First-principles data

Y<sub>2</sub>InP<sub>3</sub> in #187 by PET-OMAD-S (machine-learned potential) => formation energy from the elements -0.9 eV/atom
Se in #51 by r²SCAN+D3(BJ) => a 8.284 Å, b lattice parameter 2.700 Å, c-axis lattice parameter 4.232 Å, volumetric mass density 5.541 g/cm^3, mean distance to the closest neighbouring atom 2.615 Å, shortest bond length from Se to its first coordination sphere 2.615 Å [measured: Se (gray (metallic), hexagonal, P3121): density 4.81 g/cm³ (293 K)]
IrCu in P-6m2, +2.25% biaxial strain in the (0001) plane by r²SCAN => mean atomic volume 14 Å3/atom
BaPd<sub>2</sub>PAs in #123, +2% biaxial strain in the (001) plane by GGA-PBEsol (remark: doubtful) => c-axis lattice parameter 11.19 Å
AuZn4Al5 in Cm by PET-OMat-S (machine-learned potential) => Voigt–Reuss–Hill shear modulus 17.09 GPa, aggregate Young's modulus Y (VRH) 47.33 GPa, VRH Poisson's ratio 0.385, v<sub>L</sub> (polycrystal) 4.039 km s⁻¹, transverse wave speed c<sub>T</sub> in a polycrystalline solid 1.748 km s⁻¹, θ<sub>D</sub>^el 225.9 K
PtPdSi<sub>2</sub> in #26, +2% biaxial strain in the (001) plane by GGA-PBEsol => a 3.612 Å, b lattice parameter 6.130 Å, c-axis lattice parameter 5.463 Å, volumetric mass density 9.821 g/cm^3, mean distance to the closest neighbouring atom 2.428 Å, shortest bond length from Pt to its first coordination sphere 2.415 Å
ScTaFe<sub>2</sub> in #225, on the lattice of TiTaFe2 by SevenNet-l3i5 (machine-learned potential) => Voigt–Reuss–Hill shear modulus 51.09 GPa, aggregate Young's modulus Y (VRH) 142.5 GPa, c<sub>11</sub> 321.5 GPa, c<sub>12</sub> 177.7 GPa, c<sub>44</sub> 40.53 GPa, VRH Poisson's ratio 0.395
NaSrIn<sub>3</sub>P<sub>4</sub> in #215 by GGA-PBE (remark: doubtful: the gap is so narrow that the bands may be inverted) => electron band mass 0.05 m₀